DFT results

According to GGA-PBEsol, tetragonal BiFe2AlO6 (No. 123) (remark: doubtful) has a volume of 10.4 Å³ per atom. According to vdW-DF-cx, tetragonal Co4Rh (No. 87) has a density of states within about 0.2 eV of the Fermi level of 1.312 states/eV per atom, a spin polarisation near the Fermi level of -57.46 % and a largest spin moment on one atom of 1.715 μB.